Computed values

[rev-vdW-DF2] uncovered (111) face of rhodium, band of the antisymmetric Rh-O stretch of O bonded to three Rh (2 modes per cell) at the reacting site after the step OMe* → O* + CH3* (earlier: OMe is adsorbed alone), slab model with a cell area of 1.0 nm² (remark: the product may have lower forms): mean length of the stretching bonds = 2.001 Å
[r2SCAN] Pd segregated at the Σ5 (310)[001] symmetric tilt grain boundary in bcc Mo, most energetically favourable site, 1 impurity atom per 0.78 nm²: shortest Pd-Mo distance from the solute = 2.61 Å, Bader charge of the Pd solute = -0.80 e, Voronoi volume of the Pd solute = 17.7 Å³
[HSE06] β-Si3N4 in P63/m, Mg on Si's site next to interstitial O, charge -1, spin 1/2, about Cs symmetry, nucleus: N with 2 Si at 1.64 to 1.65 Å and 1 Mg at 1.91 Å, 3.89 Å from the atom with the most spin: principal ¹⁴N hyperfine value (smallest in size) = 1.34 MHz, principal ¹⁴N hyperfine value (middle in size) = 1.34 MHz, principal ¹⁴N hyperfine value (largest in size) = 3.40 MHz, core-polarization part of the isotropic ¹⁴N hyperfine coupling = -0.55 MHz
[LAK on r2SCAN geometries] amorphous InGaZnO_x (In/Ga/Zn molar ratio 3/2/1), In atom (bonded to 6 O; 3.15 Å from the defect) at interstitial H (charge -1; as H on metal; nearest metals In at 1.8 Å, In at 1.9 Å, Zn at 3.0 Å, In at 3.2 Å and Ga at 3.2 Å) (remark: such values missed their lab check, which had only other elements; a learned potential made the glass; usually not the lowest form at this charge; includes a lasting rearrangement of the glass): quadrupole coupling C_Q of ¹¹⁵In = 145 MHz
[r2SCAN] amorphous InGaZnO_x (In/Ga/Zn molar ratio 5/1/6), In atom (bonded to 4 O; to 5 O without the defect; 2.40 Å from the defect) at an O vacancy (charge +2; the missing O was bonded to 2 In and 1 Ga; nearest metals Ga at 1.8 Å, In at 2.4 Å, In at 2.6 Å, Zn at 3.2 Å and In at 3.5 Å) (remark: not checked against measurements; a learned potential made the glass; without the cell's charged background, about 0.2 eV higher per unit of positive charge; with the core hole its sign may differ): initial-state In 1s binding-energy shift (relative to its element's mean in the defect-free film) = 0.30 eV, initial-state In 1s binding-energy shift (relative to the same atom without the defect) = 0.27 eV
[r2SCAN] substitutional Pd on the W site in amorphous W64B20N16, average over sites (remark: not checked against measurements; a learned potential made the glass; sites were chosen for an easy hop of the host's atom): binding energy to a neighbouring W vacancy (positive if they attract) = 0.34 eV, barrier to hop into a neighbouring W vacancy = 0.36 eV, activation energy of the vacancy hop relative to W's own (barrier difference less binding) = -0.86 eV
[HSE06 on r2SCAN geometries] amorphous InGaZnO_x (In/Ga/Zn molar ratio 1/1/4), O atom (bonded to 1 In, 1 Ga and 1 Zn; 3.34 Å from the defect) at an O vacancy with one H 3.0 Å away (charge -1; as H on metal; the missing O was bonded to 1 In and 2 Zn; the metals nearest to the vacant site are In at 1.5 Å, Zn at 1.7 Å, Zn at 2.6 Å, Ga at 3.1 Å and Zn at 3.1 Å) (remark: such values missed their lab check; a learned potential made the glass; metals trap two of the electrons, and in HSE06 such forms are almost never as stable as charge +1): quadrupole coupling C_Q of ¹⁷O = 4.89 MHz
[r2SCAN] amorphous In-Ga-O with In:Ga = 3:1, O atom (bonded to 4 In; 2.75 Å from the defect) at an O vacancy with one H 2.3 Å away (charge -1; as H on metal; the missing O was bonded to 3 In; the metals nearest to the vacant site are In at 1.3 Å, In at 2.0 Å, In at 2.5 Å, In at 3.7 Å and In at 3.8 Å) (remark: such values missed their lab check; a learned potential made the glass; the structure isn't a minimum in HSE06; it may ionize in a larger cell; metals trap two of the electrons, and in HSE06 such forms are almost never as stable as charge +1): quadrupole coupling C_Q of ¹⁷O = -1.39 MHz, field-gradient asymmetry η = 0.58
[HISS] an O vacancy near the interface of Al2O3 on Ga-terminated GaSb(001), 0.2 Å into the amorphous Al2O3 from interface 1, the upper cation-terminated (001) face of GaSb against Al2O3, total charge +1, reaction: H in the O vacancy → the vacancy + H on a nearby anion (remark: one path at one site in one model; not checked against measurements): forward barrier = 2.07 eV
[PBEsol] cubic Ni in Fm-3m, [011] step on the (100) surface, unreconstructed monolayer-high step modeled by a (11 -1 1) vicinal slab with 13.5 Å terraces, site-averaged over Ni having 8 neighbors within a radius of 2.94 Å: outward displacement from the bulk site (normal to the vicinal surface) = -0.04 Å, mean change in its bond lengths from the bulk = -1.0 %, centre of its occupied d states (relative to the Fermi level) = -1.71 eV, atomic magnetic moment = 0.73 μB
[PW6B95-D3(BJ)//ωB97X-D3(BJ)] gas-phase proton-transfer reaction RuCl3I + HI → RuCl2I2 + HCl (remark: the same calculation in ωB97M-V missed its lab check on transition metals' reaction enthalpies; a ground state's spin is unsure): reaction enthalpy at 298 K = -41.5 kJ/mol
[ωB97M-V//ωB97X-D3(BJ)] gas-phase dissociation CoCp(CO)(CNMe)⁺ → Co(CO)(CNMe) + Cp⁺, CNMe: methyl isocyanide (remark: not checked against measurements; the double hybrid and the other functionals disagree): dissociation energy at 0 K = 5.57 eV
[PBEsol ΔSCF on r2SCAN geometries] wurtzite AlN in P63mc, Zn on Al's site next to Zr on Al's site, charge 0, atom: Zn with 4 N at 2.00 to 2.06 Å, part of the defect (remark: such values missed their lab check, which had only other elements): core-level Zn 2p binding-energy shift (relative to Zn on Al's site at charge -1) = 0.61 eV
[PBEsol on HSE06 geometries] zircon (ZrSiO4), oxygen divacancy, charge +1, spin 1/2, about C2v symmetry, nucleus: Si with 2 O at 1.65 Å, with the most spin: net spin on the atom (in its Voronoi cell) = 0.321 electrons
[r2SCAN+rVV10] initially bare W(110), after adsorbing 10.6 Br per nm², 0.85 nm² cell: mean Bader charge before the modification (surface W bonded to 2 Br of the added atoms) = -0.07 e, mean Bader charge after the modification (surface W bonded to 2 Br of the added atoms) = 0.30 e, mean length of the intact back bonds to W before the modification (surface W bonded to 2 Br of the added atoms) = 2.717 Å, mean length of the intact back bonds to W after the modification (surface W bonded to 2 Br of the added atoms) = 2.727 Å
[r2SCAN] amorphous In-Zn oxide (In:Zn = 1:1), Zn atom (bonded to 5 O; to 4 O without the defect; 2.99 Å from the defect) at an O vacancy (charge +2; the missing O was bonded to 3 In and 1 Zn; nearest metals Zn at 1.8 Å, In at 2.5 Å, In at 2.7 Å, In at 2.7 Å and Zn at 3.0 Å) (remark: such values missed their lab check; a learned potential made the glass; includes a lasting rearrangement of the glass): quadrupole coupling C_Q of ⁶⁷Zn = 18.2 MHz, field-gradient asymmetry η = 0.72